First-principles data

calcium rhodium palladium arsenide (Ca2RhPd3As4) [P-4m2, No. 115] was studied in r2SCAN, where its mean Bader basin volume (Ca) equals 13.9 Å³, its mean Bader basin volume (Rh) equals 19.8 Å³, its mean Bader basin volume (Pd) equals 19.9 Å³ and its mean Bader basin volume (As) equals 20.2 Å³.
Within r2SCAN, ThPtIn intermetallic [P-62m, No. 189] is found to have a mean Bader basin volume (Th) of 22.6 Å³, a mean Bader basin volume (Pt) of 26.5 Å³ and a mean Bader basin volume (In) of 20.7 Å³.
silver rhodium sulfide (AgRhS2) [R3m, No. 160] was studied in r2SCAN, where its mean Bader basin volume (Ag) equals 21.2 Å³, its mean Bader basin volume (Rh) equals 13.8 Å³ and its mean Bader basin volume (S) equals 18.9 Å³.
Au13Al2 intermetallic [P-1, No. 2] was studied in r2SCAN, where its mean Bader basin volume (Au) equals 19.0 Å³ and its mean Bader basin volume (Al) equals 6.0 Å³.
Within r2SCAN, zirconium niobium silicide (Zr2NbSi2) [P4/mbm, No. 127] is found to have a mean Bader basin volume (Zr) of 14.6 Å³, a mean Bader basin volume (Nb) of 19.3 Å³ and a mean Bader basin volume (Si) of 20.1 Å³.
yttrium copper sulfide (Y6Cu2S) [P21/c, No. 14] was studied in r2SCAN, where its mean Bader basin volume (Y) equals 22.9 Å³, its mean Bader basin volume (Cu) equals 35.8 Å³ and its mean Bader basin volume (S) equals 26.2 Å³.
Within r2SCAN+U, O8 P2 Ti1 Yb1 [C2/m, No. 12] is found to have a mean Bader basin volume (Yb) of 13.5 Å³, a mean Bader basin volume (Ti) of 7.6 Å³, a mean Bader basin volume (P) of 2.8 Å³ and a mean Bader basin volume (O) of 14.8 Å³.
Within r2SCAN+rVV10, KYGeSe4 [P21] is found to have a mean Bader basin volume (K) of 22.1 Å³, a mean Bader basin volume (Y) of 15.6 Å³, a mean Bader basin volume (Ge) of 14.6 Å³ and a mean Bader basin volume (Se) of 36.0 Å³.
Al1 Fe2 In1 Rh2 Ti2 [P-4m2, No. 115] was studied in r2SCAN, where its mean Bader basin volume (Ti) equals 9.8 Å³, its mean Bader basin volume (Fe) equals 14.7 Å³, its mean Bader basin volume (Rh) equals 21.5 Å³, its mean Bader basin volume (In) equals 16.6 Å³ and its mean Bader basin volume (Al) equals 7.1 Å³.
strontium gallium aluminum selenide (Sr2GaAlSe5) [Cmc21, No. 36] was studied in r2SCAN+rVV10, where its mean Bader basin volume (Sr) equals 19.0 Å³, its mean Bader basin volume (Ga) equals 13.8 Å³, its mean Bader basin volume (Al) equals 6.7 Å³ and its mean Bader basin volume (Se) equals 33.4 Å³.
strontium calcium technetium oxide (SrCaTc2O8) [I-4, No. 82] was studied in r2SCAN, where its mean Bader basin volume (Sr) equals 15.8 Å³, its mean Bader basin volume (Ca) equals 12.0 Å³, its mean Bader basin volume (Tc) equals 10.8 Å³ and its mean Bader basin volume (O) equals 14.5 Å³.
I1 O6 Sr1 Tl1 [P312, No. 149] was studied in r2SCAN, where its mean Bader basin volume (Tl) equals 16.3 Å³, its mean Bader basin volume (Sr) equals 18.2 Å³, its mean Bader basin volume (I) equals 8.5 Å³ and its mean Bader basin volume (O) equals 15.8 Å³.
Within r2SCAN, titanium gallium nitride (Ti4GaN2) [Cmcm, No. 63] is found to have a mean Bader basin volume (Ti) of 10.2 Å³, a mean Bader basin volume (Ga) of 21.8 Å³ and a mean Bader basin volume (N) of 11.9 Å³.
La5Pd2Ge5 [C2/m] was studied in r2SCAN, where its mean Bader basin volume (La) equals 23.3 Å³, its mean Bader basin volume (Pd) equals 22.7 Å³ and its mean Bader basin volume (Ge) equals 28.5 Å³.
MnCo3 intermetallic [P-6m2, No. 187] was studied in r2SCAN, where its mean Bader basin volume (Mn) equals 11.6 Å³ and its mean Bader basin volume (Co) equals 11.5 Å³.
SbNS [P21/c] was studied in r2SCAN+rVV10, where its mean Bader basin volume (Sb) equals 30.3 Å³, its mean Bader basin volume (N) equals 18.8 Å³ and its mean Bader basin volume (S) equals 32.4 Å³.
Within r2SCAN, lithium thallium zinc fluoride (Li3TlZn4F12) [Im-3, No. 204] is found to have a mean Bader basin volume (Li) of 3.4 Å³, a mean Bader basin volume (Tl) of 20.8 Å³, a mean Bader basin volume (Zn) of 8.5 Å³ and a mean Bader basin volume (F) of 13.2 Å³.
CsCl-type rubidium fluoride was studied in r2SCAN, where its mean Bader basin volume (Rb) equals 22.2 Å³ and its mean Bader basin volume (F) equals 16.3 Å³.
Within r2SCAN, Sr2PdPt [P4/mmm] is found to have a mean Bader basin volume (Sr) of 18.3 Å³, a mean Bader basin volume (Pd) of 31.1 Å³ and a mean Bader basin volume (Pt) of 32.1 Å³.
Tl3Mg2SbTe6 [C2/m] was studied in r2SCAN+rVV10, where its mean Bader basin volume (Tl) equals 28.3 Å³, its mean Bader basin volume (Mg) equals 7.0 Å³, its mean Bader basin volume (Sb) equals 25.1 Å³ and its mean Bader basin volume (Te) equals 40.2 Å³.
Within r2SCAN, barium tin oxide (BaSn2O3) [Imma, No. 74] is found to have a mean Bader basin volume (Ba) of 26.2 Å³, a mean Bader basin volume (Sn) of 27.1 Å³ and a mean Bader basin volume (O) of 16.2 Å³.
manganese scandium selenide (MnSc3Se6) [R-3, No. 148] was studied in r2SCAN, where its mean Bader basin volume (Mn) equals 11.4 Å³, its mean Bader basin volume (Sc) equals 11.3 Å³ and its mean Bader basin volume (Se) equals 32.3 Å³.
Within r2SCAN, CoNiPd2As2 [Ibam] is found to have a mean Bader basin volume (Co) of 10.3 Å³, a mean Bader basin volume (Ni) of 10.5 Å³, a mean Bader basin volume (Pd) of 16.4 Å³ and a mean Bader basin volume (As) of 14.9 Å³.
Within r2SCAN, strontium copper gallium germanide (Sr2Cu3Ga4Ge) [P-4m2, No. 115] is found to have a mean Bader basin volume (Sr) of 18.3 Å³, a mean Bader basin volume (Cu) of 18.1 Å³, a mean Bader basin volume (Ga) of 19.5 Å³ and a mean Bader basin volume (Ge) of 22.4 Å³.